First-principles data

We ran HSE06 ΔSCF on r2SCAN geometries on an In atom (with a share of the trapped electrons; neighbours O at 2.16, 2.21, 2.22, 2.30 and 2.38 Å; nearest metal Ga at 2.72 Å; 2.41 Å from the defect) at an O vacancy (charge 0; the missing O was bonded to 2 In and 1 Ga; nearest metals Ga at 1.5 Å, In at 2.4 Å, In at 2.5 Å, Zn at 2.9 Å and Ga at 2.9 Å) in amorphous In-Ga-Zn oxide (In:Ga:Zn = 2:3:1) (remark: not checked against measurements; a learned potential made the glass) and found that its In 3d core-level shift (CLS) from the mean In binding energy in the pristine film is -0.83 eV.

When a surface O atom (bonded to 3 In, and to Si of the adsorbate; 0.3 Å below the adsorbate-free surface's top heavy atom) beside the adsorbed product of the step O-H* + Si2Cl6 → O-Si(SiCl3)Cl2* + HCl (SiCl3 = trichlorosilyl) on hydroxylated (111) surface of bixbyite-type In2O3 with a bridging OH coverage of 3.4 nm⁻² (adsorbed at a surface density of 0.56 × 10¹⁴ per cm²) is calculated with r2SCAN on r2SCAN+rVV10 geometries (remark: the product may have lower forms), the Bader effective charge of oxygen in the ground state is -1.49 e and the QTAIM charge of O in the presence of the core hole, including the hole's charge is -0.91 e.

We ran RPBE + harmonic transition-state theory on rescaled r2SCAN geometries and vibrations on migration of the carbon interstitial in cubic Mo3Al (No. 223) (CH4 and H2 partial pressures of 1 bar each, dilute-solution approximation, compound formation neglected) (remark: not checked against measurements) and found that its log₁₀[Φ/(atoms m⁻¹ s⁻¹)] at 100 °C is -26.7, its log₁₀[Φ/(atoms m⁻¹ s⁻¹)] at 400 °C is -2.4 and its log₁₀[Φ/(atoms m⁻¹ s⁻¹)] at 800 °C is 9.2.

When HCOOH* → COOH* + H* on Mo(110) already carrying 10.7 × 10¹⁴ CO/cm² (surface cell area 1.12 nm²) is calculated with rev-vdW-DF2 (remark: this method missed its lab check on clean surfaces' barriers; the barrier may be too high, as the path starts above the reactants' lowest state), the activation energy (Ea) relative to the adsorbed reactant state is 0.88 eV, the Ea of the reverse step, with the products adsorbed apart as the reference is 1.20 eV and the ΔEa,app (covered − clean), with gas-phase reference states is 1.43 eV.

We ran DFT (r2SCAN) on Sb migration by the vacancy mechanism in Ni2Al3 (P-3m1) (on Al's site, paired with a vacancy of Al) (remark: not checked against measurements; an upper bound; activation energies built on it missed their lab check) and found that its in-plane migration barrier, (001) plane is 1.41 eV, its upper bound on the migration barrier for three-dimensional diffusion is 1.94 eV and its highest transition-state energy among the impurity hops, referenced to the ground-state impurity–vacancy complex is 1.20 eV.

We ran r2SCAN on HSE06 geometries on the Al_{Hf}–H_{i} complex in polar orthorhombic HfO2 (No. 29) (charge +1, spin 1/2, about C1 symmetry, nucleus: Hf with 7 O at 2.08 to 2.28 Å, 3.46 Å from the atom with the most spin) (remark: a lower, rearranged state exists; the electron may be partly the host's own) and found that its net spin within the atom's Voronoi cell is -0.004 electrons.

We ran r2SCAN+rVV10 on zinc and hafnium co-doped GaN, hexagonal BN-like polymorph with planarity enforced, 8.33% and 8.33% of cation sites respectively (εxx = εyy = -2% referred to the wurtzite phase's (0001) plane, one SQS realization, Ga40Zn4Hf4N48) and found that its mean Bader net atomic charge on gallium is 1.68 e, its mean Bader net atomic charge on zinc is 1.10 e, its mean Bader net atomic charge on hafnium is 2.36 e and its mean Bader net atomic charge on nitrogen is -1.69 e.

When a Zn atom (bonded to 4 O; 3.45 Å from the defect) at interstitial H (charge -1; as H on metal; nearest metals Zn at 1.7 Å, Zn at 1.7 Å, Zn at 2.2 Å, Zn at 2.8 Å and Zn at 3.4 Å) in amorphous Ga-Zn oxide (Ga:Zn = 1:5) is calculated with HSE06 on r2SCAN geometries (remark: such values missed their lab check; a learned potential made the glass; usually not the lowest form at this charge; the sign means little, as η is near 1), the QCC C_Q for Zn-67 is 16.9 MHz.

When IrO(chd) adsorbed on Ir(100) (chd: 1,3-cyclohexadiene) is calculated with RPBE//rev-vdW-DF2 (remark: the same calculation in rev-vdW-DF2 missed its lab check), the formation energy relative to Ir(s), CH4(g), H2O(g) and H2(g) is 7.41 eV.

When antipolar o-HfO2 (Pbca) with 6.25% Gd cation substitution compensated by 1.56% vacancies on the O sublattice (epitaxially strained to the (001) plane of the polar phase at +2% biaxial strain, in its own lowest-energy orientation, single Hf30Gd2O63 SQS) is calculated with DFT-PBEsol (remark: not checked against measurements), the smallest pseudocubic lattice constant is 4.950 Å, the intermediate axis length of the pseudocubic unit cell is 5.137 Å and the longest pseudocubic lattice parameter is 5.352 Å.

We ran RPBE ΔSCF on r2SCAN+rVV10 geometries on a surface Rh atom (bonded to 9 Rh, and to 2 C of the adsorbate; 0.2 Å above the adsorbate-free surface's top heavy atom) beside intact adsorbed dicobalt hexacarbonyl tert-butylacetylene on clean Rh(111) surface (adsorbed at a surface density of 1.01 × 10¹⁴ per cm²) (remark: its lab check passed, but had no case like this; partly dissociated, with a bond stretched by over 18%; at best metastable, as a reacted form is lower) and found that its Rh 3d5/2 binding energy shift relative to the substrate peak is -0.11 eV.

When an O vacancy near the interface of orthorhombic HfO2(100) on amorphous Al2O3 (5.8 Å from interface 2 on the orthorhombic HfO2 side, site coordinated by 3 Hf) is calculated with hybrid DFT (HSE06) (remark: one site in one model; shallow levels aren't counted), the stable charge state with the Fermi level at the VBM of orthorhombic HfO2 is 2 e and the stable charge state with the Fermi level at the CBM of orthorhombic HfO2 is -2 e.